First-principles data

compound & case & method & shortest Zr(adsorbate)-Rh(surface) bond length [angstrom] \\
\hline
ZrCl$_4$ on clean Rh(111) & molecular adsorbate, areal density 1.01 nm⁻² & rev-vdW-DF2 & 2.38 \\